Computed values

crystal  symmetry  theory  result
ScRh4Ge6  I-42m  r2SCAN  electrons per atom (filled shells, Ge 4p) 2.6; band centre from the Fermi level (filled shells, Ge 4p) -4.01 eV
LaZnIn2  Cmcm, no. 63  r2SCAN  electrons per atom (filled shells, In 5s) 1.2; band centre from the Fermi level (filled shells, In 5s) -5.73 eV; electrons per atom (filled shells, In 5p) 2.3; band centre from the Fermi level (filled shells, In 5p) -2.70 eV
Pd2Cu2AgAu2  C2/m, no. 12  r2SCAN  electrons per atom (filled shells, Pd 4d) 9.5; band centre from the Fermi level (filled shells, Pd 4d) -2.35 eV; electrons per atom (filled shells, Cu 3d) 9.8; band centre from the Fermi level (filled shells, Cu 3d) -2.34 eV; electrons per atom (filled shells, Ag 4d) 9.8; band centre from the Fermi level (filled shells, Ag 4d) -4.58 eV
CoAu2Sn6  P2_1/c, no. 14  r2SCAN  electrons per atom (filled shells, Co 3d) 8.0; band centre from the Fermi level (filled shells, Co 3d) -1.80 eV; electrons per atom (filled shells, Au 5d) 9.6; band centre from the Fermi level (filled shells, Au 5d) -5.15 eV; electrons per atom (filled shells, Sn 5s) 1.6; band centre from the Fermi level (filled shells, Sn 5s) -7.05 eV
Tl5GaCl8  F-43m, no. 216  r2SCAN+rVV10  electrons per atom (filled shells, Cl 3p) 5.4; band centre from the valence band top (filled shells, Cl 3p) -2.12 eV
Rb3Ba2PuO6  C2/m, no. 12  r2SCAN+U  electrons per atom (filled shells, Rb 4p) 5.9; band centre from the valence band top (filled shells, Rb 4p) -10.85 eV; electrons per atom (filled shells, Ba 5p) 5.9; band centre from the valence band top (filled shells, Ba 5p) -11.31 eV; electrons per atom (filled shells, Pu 6d) 1.7; band centre from the valence band top (filled shells, Pu 6d) -2.56 eV
TaAlSi  Fdd2, no. 43  r2SCAN  electrons per atom (filled shells, Ta 5d) 4.3; band centre from the Fermi level (filled shells, Ta 5d) -2.14 eV; electrons per atom (filled shells, Al 3p) 2.1; band centre from the Fermi level (filled shells, Al 3p) -3.81 eV; electrons per atom (filled shells, Si 3p) 2.8; band centre from the Fermi level (filled shells, Si 3p) -3.46 eV
CaIn6Sn5  Immm, no. 71  r2SCAN  electrons per atom (filled shells, Sn 5p) 2.4; band centre from the Fermi level (filled shells, Sn 5p) -3.13 eV
YbIr6Si4  P-6m2, no. 187  r2SCAN  electrons per atom (filled shells, Yb 5d) 2.2; band centre from the Fermi level (filled shells, Yb 5d) -4.26 eV; electrons per atom (filled shells, Yb 4f) 13.5; band centre from the Fermi level (filled shells, Yb 4f) -0.88 eV; electrons per atom (filled shells, Ir 5d) 8.1; band centre from the Fermi level (filled shells, Ir 5d) -3.52 eV
Ba3Ca3Mn2N8  P212121  r2SCAN  electrons per atom (filled shells, Ba 5p) 5.9; band centre from the valence band top (filled shells, Ba 5p) -13.03 eV; electrons per atom (filled shells, Mn 3d) 5.0; band centre from the valence band top (filled shells, Mn 3d) -4.56 eV; electrons per atom (filled shells, N 2p) 4.4; band centre from the valence band top (filled shells, N 2p) -3.19 eV
In2PuCl6  P2_1/c, no. 14  r2SCAN+U  electrons per atom (filled shells, Cl 3p) 5.3; band centre from the valence band top (filled shells, Cl 3p) -2.39 eV
Au5Zn3In  P63/mcm  r2SCAN  electrons per atom (filled shells, In 5p) 2.8; band centre from the Fermi level (filled shells, In 5p) -4.52 eV
PbZn4SiTeO10  Pnma  r2SCAN  electrons per atom (filled shells, Pb 6s) 1.9; band centre from the valence band top (filled shells, Pb 6s) -4.96 eV; electrons per atom (filled shells, Pb 6p) 0.9; band centre from the valence band top (filled shells, Pb 6p) -3.09 eV; electrons per atom (filled shells, Zn 3d) 9.9; band centre from the valence band top (filled shells, Zn 3d) -4.33 eV
NaAgCO3  C2/c, no. 15  r2SCAN  electrons per atom (filled shells, Ag 4d) 9.7; band centre from the valence band top (filled shells, Ag 4d) -3.37 eV; electrons per atom (filled shells, C 2p) 1.4; band centre from the valence band top (filled shells, C 2p) -6.72 eV; electrons per atom (filled shells, O 2p) 4.8; band centre from the valence band top (filled shells, O 2p) -3.93 eV
La2Ni3IrGe4  P-4m2, no. 115  r2SCAN  electrons per atom (filled shells, La 5d) 2.3; band centre from the Fermi level (filled shells, La 5d) -2.92 eV; electrons per atom (filled shells, La 4f) 0.2; band centre from the Fermi level (filled shells, La 4f) -2.00 eV; electrons per atom (filled shells, Ni 3d) 8.8; band centre from the Fermi level (filled shells, Ni 3d) -2.12 eV
Ca3Bi2O7  Cmc2_1, no. 36  r2SCAN  electrons per atom (filled shells, Bi 6s) 1.4; band centre from the Fermi level (filled shells, Bi 6s) -9.20 eV; electrons per atom (filled shells, Bi 6p) 1.3; band centre from the Fermi level (filled shells, Bi 6p) -5.02 eV; electrons per atom (filled shells, O 2p) 5.1; band centre from the Fermi level (filled shells, O 2p) -3.22 eV
GaF3  Pnma  r2SCAN  electrons per atom (filled shells, Ga 4s) 0.4; band centre from the valence band top (filled shells, Ga 4s) -5.19 eV; electrons per atom (filled shells, Ga 4p) 0.6; band centre from the valence band top (filled shells, Ga 4p) -2.93 eV; electrons per atom (filled shells, F 2p) 5.6; band centre from the valence band top (filled shells, F 2p) -1.37 eV
Fr2LiEuCl6  Fm-3m, no. 225  r2SCAN+rVV10  electrons per atom (filled shells, Eu 5d) 1.8; electrons per atom (filled shells, Eu 4f) 6.3; band centre from the valence band top (filled shells, Eu 4f) -1.02 eV; electrons per atom (filled shells, Cl 3p) 5.6; band centre from the valence band top (filled shells, Cl 3p) -1.17 eV
Th3PN3  R-3, no. 148  r2SCAN  electrons per atom (filled shells, Th 6d) 2.0; band centre from the valence band top (filled shells, Th 6d) -2.76 eV; electrons per atom (filled shells, Th 5f) 0.6; band centre from the valence band top (filled shells, Th 5f) -1.50 eV; electrons per atom (filled shells, P 3p) 3.9; band centre from the valence band top (filled shells, P 3p) -0.96 eV
rubidium dichromate (Rb2Cr2O7)  P-1, no. 2  r2SCAN  electrons per atom (filled shells, Rb 4p) 6.0; band centre from the valence band top (filled shells, Rb 4p) -7.99 eV; electrons per atom (filled shells, Cr 3d) 3.9; band centre from the valence band top (filled shells, Cr 3d) -3.43 eV; electrons per atom (filled shells, O 2p) 4.7; band centre from the valence band top (filled shells, O 2p) -1.95 eV
Co2Ni4Cu  R-3m, no. 166  r2SCAN  electrons per atom (filled shells, Co 3d) 7.7; band centre from the Fermi level (filled shells, Co 3d) -3.01 eV; electrons per atom (filled shells, Ni 3d) 8.8; band centre from the Fermi level (filled shells, Ni 3d) -2.32 eV; electrons per atom (filled shells, Cu 3d) 9.8; band centre from the Fermi level (filled shells, Cu 3d) -3.14 eV
Mg2Rh5SnP2  P4/mbm, no. 127  r2SCAN  electrons per atom (filled shells, Rh 4d) 8.4; band centre from the Fermi level (filled shells, Rh 4d) -3.21 eV; electrons per atom (filled shells, Sn 5s) 1.4; band centre from the Fermi level (filled shells, Sn 5s) -8.75 eV; electrons per atom (filled shells, Sn 5p) 2.8; band centre from the Fermi level (filled shells, Sn 5p) -4.03 eV
RuRh5Ga6  Immm, no. 71  r2SCAN  electrons per atom (filled shells, Ga 4p) 2.0; band centre from the Fermi level (filled shells, Ga 4p) -4.78 eV
Rh3PdSn2  Pmc2_1, no. 26  r2SCAN  electrons per atom (filled shells, Sn 5p) 2.5; band centre from the Fermi level (filled shells, Sn 5p) -4.14 eV
TlMnNpCl6  P-31c, no. 163  r2SCAN+U  electrons per atom (filled shells, Tl 6s) 2.0; band centre from the valence band top (filled shells, Tl 6s) -4.00 eV; electrons per atom (filled shells, Tl 6p) 0.6; electrons per atom (filled shells, Mn 3d) 5.2; band centre from the valence band top (filled shells, Mn 3d) -3.66 eV; electrons per atom (filled shells, Np 6d) 1.6
YScSb2  P4/mmm, no. 123  r2SCAN+rVV10  electrons per atom (filled shells, Y 4d) 2.1; electrons per atom (filled shells, Sc 3d) 1.7; band centre from the Fermi level (filled shells, Sc 3d) -2.05 eV; electrons per atom (filled shells, Sb 5s) 1.6; band centre from the Fermi level (filled shells, Sb 5s) -9.21 eV; electrons per atom (filled shells, Sb 5p) 4.0
KUSiO5  C2/c, no. 15  r2SCAN+U  electrons per atom (filled shells, K 3p) 6.0; band centre from the valence band top (filled shells, K 3p) -11.78 eV; electrons per atom (filled shells, U 6d) 1.6; band centre from the valence band top (filled shells, U 6d) -3.96 eV; electrons per atom (filled shells, U 5f) 2.5; band centre from the valence band top (filled shells, U 5f) -1.52 eV
AuAsTe4  C2/m, no. 12  r2SCAN+rVV10  electrons per atom (filled shells, Te 5s) 1.9; band centre from the Fermi level (filled shells, Te 5s) -11.56 eV; electrons per atom (filled shells, Te 5p) 4.1; band centre from the Fermi level (filled shells, Te 5p) -3.39 eV
LiRa2IO6  Fm-3m, no. 225  r2SCAN  electrons per atom (filled shells, I 5p) 1.4; band centre from the valence band top (filled shells, I 5p) -5.57 eV; electrons per atom (filled shells, O 2p) 5.2; band centre from the valence band top (filled shells, O 2p) -1.81 eV
K2CaZnAs2  Ibam  r2SCAN+rVV10  electrons per atom (filled shells, As 4p) 4.8; band centre from the valence band top (filled shells, As 4p) -1.27 eV
BaCu2Sb2  C2/m, no. 12  r2SCAN  electrons per atom (filled shells, Sb 5p) 4.1; band centre from the Fermi level (filled shells, Sb 5p) -3.05 eV
vanadium mononitride (VN)  I4_1md, no. 109  r2SCAN  electrons per atom (filled shells, V 3d) 3.5; band centre from the valence band top (filled shells, V 3d) -3.15 eV; electrons per atom (filled shells, N 2p) 4.1; band centre from the valence band top (filled shells, N 2p) -5.29 eV